MgO (Fm-3m), P on O's site, charge +2, spin 1/2, about C2 symmetry, nucleus: Mg with 5 O at 1.93 to 2.18 Å and 1 P at 2.41 Å, 2.41 Å from the atom with the most spin, mean of 2 alike | DD-PBE0 on HSE06 geometries (remark: this charge is never the stable one) | ²⁵Mg nuclear quadrupole coupling constant -3.77 MHz | spin density integrated over the atom's Voronoi cell 0.070 electrons